DFT results

FrCoVF6 (space group C2/m) by r²SCAN+U => site moments (Co) 2.63 μB
Ni2RhGa (space group P4/mmm) by r2SCAN meta-GGA => site moments (Ni) 0.61 μB, site moments (Rh) 0.28 μB
MnNiCuAl (space group F-43m) by r2SCAN meta-GGA => site moments (Mn) 3.67 μB, site moments (Ni) 0.40 μB, site moments (Cu) 0.06 μB, site moments (Al) -0.06 μB
K3Eu(AsO4)2 (space group P21/m) by r2SCAN meta-GGA => site moments (Eu) 5.96 μB
PbNp(PO4)2 (space group R-3) by r2SCAN meta-GGA => site moments (Np) 2.65 μB
Cr5B2P (space group I4/mcm) by r2SCAN meta-GGA => site moments (B) -0.07 μB, site moments (P) -0.06 μB
C6H16Cl6N4O4Re (space group P-1) by r²SCAN+rVV10 => site moments (Re) 1.82 μB
Rb2LaPuSe4 (space group P2/m) by r²SCAN+rVV10 => site moments (Pu) 4.85 μB